[LDA] Si6CN7 in Pm, #6, intermediate pair configuration (remark: doubtful: the moment doesn't fit the electron count, so bands are partly filled on this k-mesh): net spin moment of the cell = 1.212 μB, largest spin moment on one atom = 0.303 μB
[PBE+D3(BJ)] Mo2S3Se in R3m, Fe substituting for Mo (next to 6 S), 1 in 8: net spin moment of the cell = 2.003 μB, largest spin moment on one atom = 1.792 μB
[PBE] K2TaNbO6 in P4/mmm, neutral O vacancy (next to 2 Nb), 30-atom cell (remark: doubtful): net spin moment of the cell = 0.220 μB, largest spin moment on one atom = 0.119 μB
[vdW-DF-cx] vacancy-ordered double perovskite cesium hafnium chloride, selenium replacing chlorine, 1-in-24 replacement: net spin moment of the cell = 1 μB, largest spin moment on one atom = 0.836 μB